Computed values

We ran r2SCAN ΔSCF on a Ti atom (bonded to 6 N at 1.98 to 2.37 Å; bonded to the added N; in the electrode's outer plane) at N on O's site (1.9 Å into the amorphous SiO2 from the electrode's outer plane) in a stack of amorphous SiO2 between TiN(001) electrodes with 1.7 more O per nm² (remark: atoms' shifts narrowly missed their lab check; one small model of the interface) and found that its ΔBE (Ti 2p, same atom, with defect minus without) is 0.19 eV.
We ran LAK ΔSCF on r2SCAN geometries on a Ti atom (bonded to 5 N at 2.05 to 2.13 Å and 1 O at 2.14 Å; bonded to the added O; 2.1 Å into the electrode from the electrode's outer plane) at interstitial O (2.3 Å into the electrode from the electrode's outer plane) in a stack of HfO<sub>2</sub> (monoclinic, (010) orientation) between TiN(001) electrode layers (remark: atoms' shifts narrowly missed their lab check; one small model of the interface; the stack has a lower, rebuilt form; includes a wider rearrangement of the stack; atoms move off their sites) and found that its ΔBE (Ti 2p, same atom, with defect minus without) is 0.09 eV.
When a Ti atom (bonded to 4 N at 2.05 to 2.13 Å and 2 O at 2.14 to 2.21 Å; bonded to the added N; in the electrode's outer plane that the polarization points towards) at N on O's site (1.5 Å outside the electrode's outer plane that the polarization points towards) in a stack of orthorhombic Hf<sub>0.5</sub>Zr<sub>0.5</sub>O<sub>2</sub> slab between the (111) surfaces of two TiN electrodes, with a further 5.6 O atoms per square nanometre is calculated with r2SCAN ΔSCF (remark: atoms' shifts narrowly missed their lab check; one small model of the interface; the oxide has a head-to-head domain wall), the ΔBE (Ti 2p, same atom, with defect minus without) is -0.02 eV.
When the complex formed by a Ti-for-Si substitution and a Sc-for-Si substitution in 4H-carborundum (4H polytype, charge -1, on the Si site with 4 C at 1.88 to 1.89 Å, atom: Ti with 4 C at 1.92 to 2.03 Å, part of the defect) is calculated with PBEsol ΔSCF on r2SCAN geometries (remark: such values missed their lab check, which had only other elements), the Ti 2p BE shift referenced to the titanium-on-silicon defect with charge 0 is -0.62 eV.